Computed values

RuPb₃O₆ (Cmc2₁, #36), neutral H interstitial, 40 atoms per supercell, pure elements as reference
functional: hybrid DFT (HSE06)
remark: doubtful: it includes the strain energy of another functional's geometry
formation enthalpy: -0.61 eV

W₃RhB₃ (Cmcm, #63), neutral vacant B site (next to 1 B), 42 atoms per supercell, pure elements as reference
functional: hybrid DFT (HSE06)
remark: doubtful: it includes the strain energy of another functional's geometry
formation enthalpy: 1.46 eV

Au₂Ag₃ (C2/m, #12), neutral B interstitial, 30-atom supercell, Ag-rich conditions
functional: optB88-vdW
remark: doubtful: it includes the strain energy of another functional's geometry
formation enthalpy: 2.23 eV

Ba₂ZnGa₄Si₃ (P-4m2, #115), neutral vacant Si site (5-fold site), 30 atoms per supercell, pure elements as reference
functional: DFT (PBEsol)
formation enthalpy: 1.30 eV

Cd₆Se₅Te (Pmm2, #25), neutral Te-on-Se antisite defect (site 2 of 3), 24 atoms per supercell, pure elements as reference
functional: hybrid DFT (HSE06)
remark: doubtful: it includes the strain energy of another functional's geometry
formation enthalpy: 0.47 eV

Pd7Au6Sn3 (P4/mmm), neutral Au-on-Sn antisite (next to 4 Au and 8 Pd), 32-atom cell, from the pure elements
functional: DFT (PBEsol)
formation enthalpy: 0.89 eV

Ru₂RhAl₃ (P4/mmm, #123), neutral vacant Ru site, 24 atoms per supercell, pure elements as reference
functional: hybrid DFT (HSE06)
remark: doubtful: it includes the strain energy of another functional's geometry
formation enthalpy: 1.60 eV

ScPt₂Zn (P6₃/mmc, #194), neutral Sc interstitial, 32 atoms per supercell, pure elements as reference
functional: optB88-vdW
remark: doubtful: it includes the strain energy of another functional's geometry
formation enthalpy: -1.07 eV

Ga7P2As4Sb (Cm), neutral P-on-Ga antisite (site 7 of 7), 42-atom cell, from the pure elements
functional: optB88-vdW
remark: doubtful: it includes the strain energy of another functional's geometry
formation enthalpy: 2.40 eV

Cs₃AgF₄ (Immm, #71), neutral vacant Ag site, 32 atoms per supercell, pure elements as reference
functional: DFT (r2SCAN)
formation enthalpy: 0.74 eV

KNa₂AsS₄ (I-42m, #121), neutral As-on-Na antisite defect, 32 atoms per supercell, pure elements as reference
functional: r²SCAN+D3(BJ)-ATM
formation enthalpy: 3.97 eV

Pt₅S₄Se₃Te₃ (P3m1, #156), neutral vacant Te site (site 2 of 3), 45 atoms per supercell, pure elements as reference
functional: r²SCAN+D3(BJ)
formation enthalpy: 1.81 eV

Ga4N3As (Pm), neutral Ga vacancy (site 7 of 8), 32-atom cell, from the pure elements
functional: hybrid DFT (HSE06)
remark: doubtful: it includes the strain energy of another functional's geometry
formation enthalpy: 1.79 eV

BaMg2AuZn (I4mm), neutral Ba-on-Mg antisite, 25-atom cell, from the pure elements
functional: DFT (PBEsol)
formation enthalpy: 0.72 eV

K₂Sn₂S₅ (C2/c, #15), neutral vacant S site (site 1 of 3), 36 atoms per supercell, pure elements as reference
functional: PET-MAD-S 1.6 (machine-learned potential)
formation enthalpy: 2.28 eV

Nb₄AlB (P4/mcc, #124), neutral vacant Nb site, 24 atoms per supercell, pure elements as reference
functional: DFT (PBEsol)
formation enthalpy: 4.04 eV